Simulation summary

| crystal | system | functional | remark | Ir-Cl bond length of the adsorbed species [Å] |
|---|---|---|---|---|
| IrCl(CO)3 adsorbed on Si-terminated IrSi(011) (b < a < c) precovered with 10.2 H nm⁻² | periodic surface cell of 1.57 square nanometres | rev-vdW-DF2 | the layer rearranges into a higher form than its reference, and a lower one may exist | 2.68 |